DFT results

| Crystal | Symmetry | System | Method | Remark | Result |
|---|---|---|---|---|---|
| Fe3ScGe2 | P6_3/mmc, No. 194 | - | r2SCAN with spin–orbit coupling | - | MAE/V 0.27 MJ/m³; magnetocrystalline anisotropy (MCA) 0.050 meV per magnetic atom; anisotropy field 0.79 T; magnetic hardness parameter κ 0.67; theoretical maximum energy product 149 kJ/m³ |
| Au4GeBi | F-43m, No. 216 | - | DFT-r2SCAN | - | Au-site V_zz -27.1 ×10²¹ V/m²; asymmetry parameter η of the Au EFG tensor 0.00; magnitude of C_Q(Au) 358 MHz; highest Au NQR frequency 179 MHz |
| 2H-tungsten disulfide | P6_3/mmc, No. 194 | La_W, in the growth limit that most favours this defect | r2SCAN+rVV10 with HSE06 band edges | - | defect formation energy ΔH_D,q (q = -1, E_F = E_V) 6.46 eV |
| PuCu2LaO2S2 | P4mm, No. 99 | - | DFT-r2SCAN | - | depth of the other spin channel's band edge below the valence band maximum 0.98 eV; width of the fully spin-polarized energy window above the CBM 0.78 eV |
| GaInAg2Se4 | I-4, No. 82 | - | r2SCAN+rVV10 and r2SCAN | - | m_pol (holes) 0.42 m₀ |
| Y11Mg9Ag4 | Cmmm | - | DFT-r2SCAN | - | Ag-site V_zz 8.59 ×10²¹ V/m²; asymmetry parameter η of the Ag EFG tensor 0.50 |
| ScAu3O6 | P-1, No. 2 | Mg_Sc, in equilibrium with the host's decomposition products | r2SCAN with HSE06 band edges | further charges may be stable | formation energy (E_F = E_g/2) 0.11 eV |
| Sn2Cu2Eu | C2/m, No. 12 | - | r2SCAN+U | - | ⟨μ_spin(Eu)⟩ including induced moments 7.14 Bohr magnetons |
| (2 0 -1)-oriented bismuth dioxide surface | C2/c, No. 15 | terminated by a half-occupied layer of Bi over 2 O | DFT-r2SCAN | - | position of filled surface states above the valence band edge 0.35 eV; empty surface state depth below E_C 0.69 eV; average surface stress (f_xx + f_yy)/2 (positive in tension) -0.9 N/m |
| Cu4PtLa2Ge3 | P-4m2, No. 115 | - | DFT-r2SCAN | - | Pt-site V_zz 19.4 ×10²¹ V/m²; asymmetry parameter η of the Pt EFG tensor 0.00 |
| InBa2O3F | P4/nmm, No. 129 | F_O, Wyckoff position 2c at (0.25, 0.25, 0.92), growth conditions giving the defect its lowest formation energy | r2SCAN with HSE06 band edges | further charges may be stable | formation energy (E_F = E_g/2) 0.07 eV |
| HgMg2Te3 | Cc, No. 9 | - | r2SCAN+rVV10 | - | Hg-site V_zz 0.81 ×10²¹ V/m²; asymmetry parameter η of the Hg EFG tensor 0.65; magnitude of C_Q(Hg) 7.59 MHz; highest Hg NQR frequency 4.05 MHz |
| Pt5Rh2Co | Fmmm, No. 69 | - | r2SCAN with spin–orbit coupling | - | μ_orb of Co (spins ∥ b) 0.065 Bohr magnetons; μ_orb of Rh (spins ∥ b) 0.064 Bohr magnetons; Co orbital moment for magnetization along the c axis 0.077 Bohr magnetons; Rh orbital moment for magnetization along the c axis 0.043 Bohr magnetons |
| RhScSi2 | Pnma, No. 62 | p-type conduction | r2SCAN with spin–orbit coupling | The undoped crystal's own electrons and holes change the coefficient by 10 μV/K or more up to 10²¹ per cm³ at 300 K, up to 10²¹ at 600 K and up to 10²¹ at 900 K, and the second set's often at heavier doping and lower temperature too. Those values hang on the overlap, and on giving electrons and holes the same relaxation time. HSE06 gives these bands no gap | Seebeck coefficient S at T = 900 K and doping concentration 1e+21 cm⁻³ 9 μV K⁻¹ |
| ZnHgLi2F8 | C2/m, No. 12 | - | DFT-r2SCAN | - | asymmetry parameter η of the Li EFG tensor 0.64; Hg-site V_zz -7.45 ×10²¹ V/m²; asymmetry parameter η of the Hg EFG tensor 0.50 |
| TlRaIO6 | P312 | - | DFT-r2SCAN | - | u_rms of Tl along c at 298 K 0.126 Å; √⟨u_⊥c²⟩ of Tl at 298 K 0.085 Å; u_rms of Ra along c at 298 K 0.086 Å; √⟨u_⊥c²⟩ of Ra at 298 K 0.111 Å; u_rms of I along c at 298 K 0.102 Å; √⟨u_⊥c²⟩ of I at 298 K 0.079 Å |
| AlY3O6 | Cmc2_1, No. 36 | Al_i | r2SCAN with HSE06 band edges | further charges may be stable | transition level (3+/+) above E_v 4.07 eV; transition level (3+/+) below E_c 2.00 eV; donor level (+/0) above E_v 5.25 eV; donor level (+/0) below E_c 0.83 eV; acceptor level (0/−) above E_v 5.40 eV; acceptor level (0/−) below E_c 0.68 eV |
| Y3GeN | Cmcm, No. 63 | - | DFT-r2SCAN | - | formation energy per atom -1.2 eV/atom |
| β-gallium oxide | C2/m, No. 12 | Zr_Ga–V_O | DFT-HSE06 | Zr_Ga–v_O(+3) is lower with its parts further apart; shallow levels aren't counted | q_max (most positive stable charge) 3 e |
| NiNbTe5 | Cmcm, No. 63 | - | HSE06 with spin–orbit coupling | - | intrinsic Seebeck coefficient along the a axis at room temperature 3 μV K⁻¹; intrinsic Seebeck coefficient along the a axis at 600 K 5 μV K⁻¹; intrinsic Seebeck coefficient along the a axis at 900 K 7 μV K⁻¹ |
| Zr0.1Ti0.9O2 in contact with 4H-SiC | - | - | r2SCAN with hybrid band edges | a learned potential made the glass; this method failed a lab check: barrier for electrons | electron tunneling barrier -0.411 eV |
| Ti3PbO7 | P2_1/m, No. 11 | Ti_Pb | r2SCAN with HSE06 band edges | further charges may be stable | double donor level (2+/+) below E_c 0.40 eV |
| SnNi4Mn3 | R-3m, No. 166 | - | r2SCAN with spin–orbit coupling | - | MAE/V -1.13 MJ/m³; magnetocrystalline anisotropy (MCA) -0.11 meV per magnetic atom |
| CoMoSrP2 | I-4m2, No. 119 | - | DFT-r2SCAN | With all its spins parallel, the crystal lies 22 meV per spin above this order in r2SCAN, which is far more than in the model. So its spins don't follow the model, and none of these values can be relied on | Θ_CW 370 K |